{"formula": "Al₂O₆SrTi", "sg": "P4/mmm, #123", "xc": "DFT-LDA", "remark": "doubtful: it includes the strain energy of another functional's geometry", "formation energy [eV per atom]": -3.12}
{"formula": "TiSiO4", "sg": "R-3m", "xc": "DFT (PBEsol)", "remark": "doubtful: it includes the strain energy of another functional's geometry", "formation energy [eV per atom]": -2.87}
{"formula": "CdGeCO", "sg": "R3m", "xc": "DFT (PBEsol)", "formation energy [eV per atom]": 0.37}
{"formula": "Ga₂NP", "sg": "P3m1, #156", "xc": "rev-vdW-DF2", "formation energy [eV per atom]": -0.24}
{"formula": "BiInMn₂O₆", "sg": "R3, #146", "xc": "RPBE", "remark": "doubtful: it includes the strain energy of another functional's geometry", "formation energy [eV per atom]": -1.35}
{"formula": "BiCd₃Sb", "sg": "Cmme, #67", "xc": "PET-OMAD-S (machine-learned potential)", "formation energy [eV per atom]": 0.18}
{"formula": "B₄Fe₂NiPd", "sg": "Pm, #6", "xc": "DFT (PBEsol)", "formation energy [eV per atom]": -0.29}
{"formula": "Cd₃S₄Zn", "sg": "Pm, #6", "case": "ordering with P1 symmetry, 42% of pairs unlike", "xc": "MACE-MPA-0 (machine-learned potential)", "formation energy [eV per atom]": -0.68}
{"formula": "GeSb2Te4", "sg": "R-3m", "xc": "DFT-LDA", "remark": "doubtful: it includes the strain energy of another functional's geometry", "formation energy [eV per atom]": -0.01, "expt.": "formation enthalpy = -79.14 kJ/mol (layered tetradymite-like, 298 K, silver-saturated, extrapolated from 455-505 K, EMF of galvanic cells)"}
{"formula": "Cu₈O₃S", "sg": "P4̄2m, #111", "xc": "DFT (PBEsol)", "remark": "doubtful", "formation energy [eV per atom]": -0.32}
{"formula": "Li₂NbO₆V", "sg": "Fm3̄m, #225", "xc": "vdW-DF", "remark": "doubtful: it includes the strain energy of another functional's geometry", "formation energy [eV per atom]": -2.46}
{"formula": "LaSe₃Y", "sg": "P3m1, #156", "xc": "DFT-LDA", "formation energy [eV per atom]": -1.87}
{"formula": "BaInP₂Rb", "sg": "P4̄m2, #115", "xc": "PET-OMAD-S (machine-learned potential)", "formation energy [eV per atom]": -0.31}
{"formula": "BCoRu", "sg": "Fmmm, #69", "xc": "DFT-LDA", "remark": "doubtful: it includes the strain energy of another functional's geometry", "formation energy [eV per atom]": -0.15}
{"formula": "HfSe₄W", "sg": "Pc, #7", "xc": "DFT (PBEsol)", "remark": "doubtful: it includes the strain energy of another functional's geometry", "formation energy [eV per atom]": -0.54}
{"formula": "Li₃Te₄V", "sg": "Pm3̄m, #221", "xc": "DFT (PBEsol)", "formation energy [eV per atom]": 0.06}